| Crystal | Symmetry | Functional | Result |
|---|---|---|---|
| tetragonal CeLaO2Cl2 | P4mm | r²SCAN+U | average net Bader charge per La atom 2.13 e; average net Bader charge per Ce atom 2.12 e; average net Bader charge per O atom -1.34 e; average net Bader charge per Cl atom -0.79 e |
| ThRuHg | Cmcm | r2SCAN | average net Bader charge per Th atom 1.50 e; average net Bader charge per Ru atom -1.10 e; average net Bader charge per Hg atom -0.40 e |
| Ca$_2$O$_6$RuSc | P2$_1$/c | r2SCAN | average net Bader charge per Ca atom 1.60 e; average net Bader charge per Sc atom 2.08 e; average net Bader charge per Ru atom 2.14 e; average net Bader charge per O atom -1.24 e |
| Pr6Mg23C | Fm-3m | r2SCAN | average net Bader charge per Pr atom 1.12 e; average net Bader charge per Mg atom -0.20 e; average net Bader charge per C atom -2.11 e |
| CrLiO$_7$P$_2$ | P2$_1$ | r²SCAN+U | average net Bader charge per Li atom 0.92 e; average net Bader charge per Cr atom 2.01 e; average net Bader charge per P atom 3.89 e; average net Bader charge per O atom -1.53 e |
| FI$_2$Pu | R3m | r²SCAN+rVV10 | average net Bader charge per Pu atom 1.98 e; average net Bader charge per I atom -0.58 e; average net Bader charge per F atom -0.82 e |
| CoSnS | P21/c | r2SCAN | average net Bader charge per Co atom 0.10 e; average net Bader charge per Sn atom 0.66 e; average net Bader charge per S atom -0.76 e |
| AlPS$_4$ | P$\bar{4}$2c | r²SCAN+rVV10 | average net Bader charge per Al atom 2.35 e; average net Bader charge per P atom 1.45 e; average net Bader charge per S atom -0.95 e |
| Mg14NbGa | Amm2 | r2SCAN | average net Bader charge per Mg atom 0.55 e; average net Bader charge per Nb atom -4.52 e; average net Bader charge per Ga atom -2.10 e |
| FeHf$_3$Pd$_{12}$ | P4/mmm | r2SCAN | average net Bader charge per Hf atom 1.84 e; average net Bader charge per Fe atom 0.83 e; average net Bader charge per Pd atom -0.53 e |
| CKLiN$_2$ | P2/c | r2SCAN | average net Bader charge per K atom 0.84 e; average net Bader charge per Li atom 0.89 e; average net Bader charge per C atom 1.61 e; average net Bader charge per N atom -1.67 e |
| Mg3Pt4Ga4 | Immm | r2SCAN | average net Bader charge per Mg atom 1.62 e; average net Bader charge per Pt atom -1.71 e; average net Bader charge per Ga atom 0.49 e |
| C$_{14}$H$_{18}$ClN$_3$O$_4$ | P$\bar{1}$ | r²SCAN+rVV10 | average net Bader charge per C atom 0.25 e; average net Bader charge per H atom 0.29 e; average net Bader charge per O atom -1.24 e; average net Bader charge per N atom -1.00 e; average net Bader charge per Cl atom -0.75 e |
| Cl$_6$Ge$_2$K | C2/m | r²SCAN+rVV10 | average net Bader charge per K atom 0.87 e; average net Bader charge per Ge atom 1.31 e; average net Bader charge per Cl atom -0.58 e |
| Br$_6$HgK$_2$Zn | R3 | r²SCAN+rVV10 | average net Bader charge per K atom 0.86 e; average net Bader charge per Hg atom 0.68 e; average net Bader charge per Zn atom 1.03 e; average net Bader charge per Br atom -0.57 e |
| OZn | - | r2SCAN | average net Bader charge per Zn atom 1.28 e; average net Bader charge per O atom -1.28 e |
| KLi2Ga2Ge2 | R-3m | r2SCAN | average net Bader charge per K atom 0.76 e; average net Bader charge per Li atom 0.85 e; average net Bader charge per Ga atom -0.31 e; average net Bader charge per Ge atom -0.93 e |
| IrLa$_2$Zn$_{16}$ | R3m | r2SCAN | average net Bader charge per La atom 1.42 e; average net Bader charge per Ir atom -1.17 e; average net Bader charge per Zn atom -0.10 e |
| AuLaMgZn$_2$ | Imm2 | r2SCAN | average net Bader charge per La atom 1.54 e; average net Bader charge per Mg atom 1.48 e; average net Bader charge per Au atom -1.71 e; average net Bader charge per Zn atom -0.66 e |
| C$_{13}$H$_{18}$O$_3$ | P2$_1$ | r²SCAN+rVV10 | average net Bader charge per C atom 0.17 e; average net Bader charge per H atom 0.07 e; average net Bader charge per O atom -1.15 e |
| HfPd | Pm-3m | r2SCAN | average net Bader charge per Hf atom 1.59 e; average net Bader charge per Pd atom -1.59 e |
| Sc6Zn5In | Immm | r2SCAN | average net Bader charge per Sc atom 1.43 e; average net Bader charge per Zn atom -1.41 e; average net Bader charge per In atom -1.53 e |
| Ag$_5$IrMg$_6$ | Immm | r2SCAN | average net Bader charge per Mg atom 1.57 e; average net Bader charge per Ir atom -2.81 e; average net Bader charge per Ag atom -1.32 e |
| BC$_4$NaO$_8$ | Cmcm | r2SCAN | average net Bader charge per Na atom 0.92 e; average net Bader charge per B atom 2.42 e; average net Bader charge per C atom 1.75 e; average net Bader charge per O atom -1.29 e |
| Na$_2$Zn$_3$(SeO$_3$)$_4$·2H$_2$O | C2/c | r²SCAN+rVV10 | average net Bader charge per Na atom 0.90 e; average net Bader charge per Zn atom 1.39 e; average net Bader charge per H atom 0.62 e; average net Bader charge per Se atom 2.04 e; average net Bader charge per O atom -1.18 e |
| AlPtZr$_2$ | Amm2 | r2SCAN | average net Bader charge per Zr atom 1.42 e; average net Bader charge per Pt atom -2.66 e; average net Bader charge per Al atom -0.18 e |
| AlNSc$_2$Zr | P4/mmm | r2SCAN | average net Bader charge per Sc atom 1.44 e; average net Bader charge per Zr atom 1.15 e; average net Bader charge per Al atom -1.94 e; average net Bader charge per N atom -2.08 e |
| Sr4GaSn3 | Pmm2 | r2SCAN | average net Bader charge per Sr atom 1.34 e; average net Bader charge per Ga atom -1.22 e; average net Bader charge per Sn atom -1.37 e |
| CsK$_3$S$_2$ | P$\bar{4}$m2 | r²SCAN+rVV10 | average net Bader charge per Cs atom 0.71 e; average net Bader charge per K atom 0.79 e; average net Bader charge per S atom -1.54 e |
| Tl4Ta2S11 | P-1 | r²SCAN+rVV10 | average net Bader charge per Tl atom 0.67 e; average net Bader charge per Ta atom 2.10 e; average net Bader charge per S atom -0.62 e |
| GaNb$_4$Se$_4$Te$_4$ | F$\bar{4}$3m | r²SCAN+rVV10 | average net Bader charge per Ga atom 0.68 e; average net Bader charge per Nb atom 1.31 e; average net Bader charge per Te atom -0.66 e; average net Bader charge per Se atom -0.83 e |
| BiFe2Si2O9 | P1 | r²SCAN+U+rVV10 | average net Bader charge per Bi atom 1.96 e; average net Bader charge per Fe atom 1.98 e; average net Bader charge per Si atom 3.34 e; average net Bader charge per O atom -1.40 e |